Within r²SCAN with HSE06 band edges, the Se self-interstitial in ordered BeSe<sub>0.5</sub>S<sub>0.5</sub> (I-42d, #122) is found to have a number of unpaired electrons (q = +2) of 0.00, a number of unpaired electrons (q = +1) of 1 and a number of unpaired electrons (q = 0) of 0.00. Within r²SCAN+rVV10 with HSE06 band edges, Ga vacancy in HgGa4As4Se (R3m) (site 3a at 0 0 0.19) is found to have a number of unpaired electrons (q = +1) of 0.00, a number of unpaired electrons (q = -1) of 0.00, a number of unpaired electrons (q = -2) of 1 and a number of unpaired electrons (q = -3) of 0.00. Within r²SCAN+rVV10 with HSE06 band edges, Eu on the Bi site in rhombohedral BiI<sub>3</sub> (remark: further charges may be stable) is found to have a number of unpaired electrons (q = 0) of 6 and a number of unpaired electrons (q = -1) of 7. Within r²SCAN with HSE06 band edges, the Al vacancy in topaz-type Al<sub>2</sub>GeO<sub>4</sub>F<sub>2</sub> is found to have a number of unpaired electrons (q = -2) of 1 and a number of unpaired electrons (q = -3) of 0.00.